TiRhAs in Pnma, compare: structure by RPBE against the same structure relaxed again => RPBE energy above the lower-energy polymorph in the attempt's report 15 meV/atom
anatase-type ZrO₂ in I4₁/amd, no. 141, compare: structure by RPBE against the same structure relaxed again => RPBE energy above the lower-energy polymorph in the attempt's report -31 meV/atom